Calculations on a complex of substitutional arsenic and substitutional zinc in silicon-I (defect charge +1, total spin 1, approximate point group C3v) with r2SCAN on HSE06 geometries (remark: the ground state is unsure; probably depends on the cell's size) yield a net spin on all the As atoms of 0.01 electrons, a net spin on all the Si atoms of 1.81 electrons and a net spin on all the Zn atoms of 0.18 electrons.
With PBEsol on HSE06 geometries, we obtain for a complex of arsenic substituting for silicon and fluorine substituting for oxygen in alpha-quartz silica [P3221] (-1 charge state, S = 1/2, symmetry close to C1) (remark: this charge is never the stable one) a net spin on all the As atoms of 0.65 electrons, a net spin on all the F atoms of 0.03 electrons, a net spin on all the O atoms of 0.30 electrons and a net spin on all the Si atoms of 0.02 electrons.
With PBEsol on HSE06 geometries, we obtain for fluorine substituting for arsenic in zinc-blende gallium arsenide (spin-1/2 center with charge +1, near-Cs symmetry) (remark: this charge is never the stable one) a net spin on all the As atoms of 0.31 electrons, a net spin on all the F atoms of 0.07 electrons and a net spin on all the Ga atoms of 0.61 electrons.
Calculations on arsenic substituting for oxygen in baddeleyite-type hafnium oxide (S = 1/2 center of charge +2 and roughly C1 symmetry, on the O site coordinated by 3 Hf at 2.08 Å on average) with HSE06 (remark: this charge is never the stable one) yield a net spin on all the As atoms of 0.52 electrons, a net spin on all the Hf atoms of 0.15 electrons and a net spin on all the O atoms of 0.33 electrons.
With DD-PBE0 on HSE06 geometries, we obtain for a complex of arsenic substituting for silicon and hydrogen in an interstitial position in 4H-silicon carbide (polytype 4H, quasicubic (k) Si lattice site, defect charge +1, total spin 1/2, point group ≈ Cs) (remark: this charge is never the stable one) a net spin on all the As atoms of 0.36 electrons, a net spin on all the C atoms of 0.36 electrons, a net spin on all the H atoms of 0.11 electrons and a net spin on all the Si atoms of 0.16 electrons.
With PBEsol on HSE06 geometries, we obtain for arsenic substituting for zirconium in monoclinic zirconia (0 charge state, S = 1/2, symmetry close to C1) (remark: this charge is never the stable one) a net spin on all the As atoms of 0.31 electrons, a net spin on all the O atoms of 0.66 electrons and a net spin on all the Zr atoms of 0.04 electrons.